Calculated properties

* gas-phase dissociation PhEt → C8H9 (SMILES C[CH]c1ccccc1) + H, parent molecule: ethylbenzene: ωB97M-V//ωB97X-D3(BJ) (remark: not checked against measurements) bond dissociation energy at 0 K 3.70 eV
* gaseous AlCl2(NEt2): PBE0-D3(BJ) dipole moment 2.50 D, HOMO energy -6.80 eV, calculated HOMO-LUMO gap 5.98 eV, zero-point energy 375.0 kJ/mol, standard entropy at 298 K 438 J/(mol K), harmonic wavenumber of the strongest infrared band 608 cm-1
* clean Cu(111), dichlorobis(cyclopentadienyl)hafnium adsorbed on a full inhibitor layer of butanethiol (bound by BuSH → C4H9S* + ½ H2; 6.1 per nm²), 1.48 nm² cell: r²SCAN+rVV10 shortest distance from the molecule's Cl to an inhibitor's H 2.82 Å, height of the precursor's Hf above the undisturbed layer's top heavy atom 4.3 Å, net Bader charge of the adsorbed molecule 0.00 e
* gaseous AlMe2(CF3), name: dimethyl(trifluoromethyl)aluminium: PBE0-D3(BJ)//ωB97X-D3(BJ) vertical ionization energy 10.31 eV, adiabatic ionization energy 9.19 eV
* Al(C2H5)F2 adsorbate on RuAl(100), Al-terminated: RPBE//rev-vdW-DF2 (remark: the same calculation in rev-vdW-DF2 missed its lab check on binding energies) harmonic free energy of adsorption at 10 Pa (200 °C) -0.29 eV, harmonic free energy of adsorption at 10 Pa (300 °C) 0.00 eV, harmonic free energy of adsorption at 10 Pa (400 °C) 0.28 eV
* the gas-phase oxidative addition IrCp(CO) + NH3 → IrH(NH2)Cp(CO): PW6B95-D3(BJ) on a saddle from the learned potential OrbMol-v2 (remark: not checked against measurements; DFT didn't confirm this saddle; strong spin-orbit coupling is left out) transition-state electronic energy relative to the separated reactants (triplet path) 152.2 kJ/mol
* amorphous multicomponent oxide with In, Ga and Zn cations in a mole ratio of 1:4:1, O atom (bonded to 1 In, 2 Ga and 1 Zn at 1.97 to 2.07 Å), defect-free, quenched sample 1: r2SCAN meta-GGA (remark: such values missed their lab check; a learned potential made the glass) quadrupole coupling C_Q of ¹⁷O 2.80 MHz, field-gradient asymmetry η 0.58
* Ge(100)-(2×1), with one OH and one H on each dimer, and every OH on the same side of the row, band of the symmetric C-H stretch of CH3 bonded to C (3 modes per cell) at the reacting site after the step O-H* + Hf(NEtMe)4 → O-Hf(NEtMe)3* + HNEtMe, 1.3 nm² cell: GGA-PBEsol (remark: not checked against measurements; the product may have lower forms) infrared intensity (per cell, field normal to the surface) 5.0 km/mol
* isolated neutral Cd–Ta diatomic system, lowest electronic state found, relative to the separate atoms: scalar-relativistic Hartree-Fock (remark: not checked against measurements; lacks spin-orbit coupling, which matters here) interaction energy (1.8 Å apart) 11.75 eV, interaction energy (2 Å apart) 5.966 eV, interaction energy (2.2 Å apart) 2.931 eV, interaction energy (2.4 Å apart) 1.356 eV, interaction energy (2.6 Å apart) 0.614 eV, interaction energy (2.8 Å apart) 0.290 eV
* monoclinic HfO2 in P21/c, interstitial Fe, in the growth that favours it most, with chemical potentials relative to the elements of 0 eV for Fe: r²SCAN with HSE06 band edges (remark: a lower state may be missing; not checked against measurements) formation energy with Fermi level at valence band top (charge +3) -5.36 eV, formation energy with Fermi level at valence band top (charge +2) -3.38 eV, formation energy with Fermi level at valence band top (charge +1) -0.12 eV, formation energy with Fermi level at valence band top (charge 0) 4.16 eV, formation energy with Fermi level at valence band top (charge -1) 8.82 eV, formation energy with Fermi level at valence band top (charge -2) 14.23 eV
* (Ca, Mo)-codoped t-HfO2 (P42/nmc) with dopants on 6.25% and 6.25% of cation sites, respectively, stress-free, one quasi-random Hf28Ca2Mo2O64 cell: DFT-LDA (remark: not checked against measurements; the tetragonal cell is distorted, and is tetragonal only on average; the cell is held, and may deform if free) mean optical permittivity 5.32
* model ruthenium native oxide, disordered RuO2 on Ru(0001), OH density 3.8 per nm², bis(dimethylamino)dimethylsilane adsorbed, 1.57 nm² cell: r²SCAN+rVV10 (remark: not checked against measurements; includes a change of the surface's moments; includes a rearrangement of the surface; one patch of a glass that a learned potential made) molecular adsorption energy (negative if bound) -1.64 eV
* BPd2 in Pnnm, r2SCAN structure, axes c < a < b: r2SCAN meta-GGA ballistic conductance per area (across the (001) plane) 0.430 ×10¹⁵ S/m², ballistic conductance per area (across the (100) plane) 0.588 ×10¹⁵ S/m², ballistic conductance per area (across the (010) plane) 0.860 ×10¹⁵ S/m², ballistic conductance per area (across the (110) plane) 0.697 ×10¹⁵ S/m², ballistic conductance per area (across the (101) plane) 0.519 ×10¹⁵ S/m², ballistic conductance per area (across the (011) plane) 0.547 ×10¹⁵ S/m²
* clean W(110), MoO2Cl2 adsorbed on a full inhibitor layer of trimethoxy(propyl)silane (bound by Si(nPr)(OMe)3 → SiC5H13O2* + CH2O* + ½ H2; 2.0 per nm²), 1.48 nm² cell: rev-vdW-DF2//r²SCAN+rVV10 (remark: not checked against measurements; the adsorbed precursor is ionized, so this holds only at about one per cell; the reference layer relaxed to a lower form) molecular adsorption energy (negative if bound) -1.04 eV
* α-phase Al2O3(0001) surface after hydroxylation, with an areal density of bridging OH of 15.3 nm⁻², reaction O-H* + AlMe3 → O-AlMe2* + CH4 (first ligand exchange), 1.37 nm² cell: transition-state theory on rev-vdW-DF2//r²SCAN+rVV10 (remark: r2SCAN+rVV10 missed its lab check on barriers) log10 of the rate of crossing the barrier in s⁻¹ (from the gas at 1 Torr, per free site, 300 °C) 4.2, log10 of the rate of crossing the barrier in s⁻¹ (from the gas at 1 Torr, per free site, 400 °C) 3.3, log10 of the rate constant of crossing the barrier in s⁻¹ (from the adsorbed state, 100 °C) 3.0, log10 of the rate constant of crossing the barrier in s⁻¹ (from the adsorbed state, 200 °C) 5.0, log10 of the rate constant of crossing the barrier in s⁻¹ (from the adsorbed state, 300 °C) 6.3, log10 of the rate constant of crossing the barrier in s⁻¹ (from the adsorbed state, 400 °C) 7.3
* amorphous multicomponent oxide with In, Ga and Zn cations in a mole ratio of 3:1:1, H atom (neighbours Zn at 1.72 Å (which has 4 O), In at 1.89 Å (4 O); nearest O at 2.49 and 2.52 Å) at interstitial H (charge 0; as H on metal; nearest metals Zn at 1.7 Å, In at 1.9 Å, In at 3.4 Å, In at 3.5 Å and Zn at 3.6 Å): r2SCAN meta-GGA (remark: a learned potential made the glass; the structure isn't a minimum in HSE06; this form is never the stable one in HSE06) net s spin on the atom (in its PAW sphere) 0.097 electrons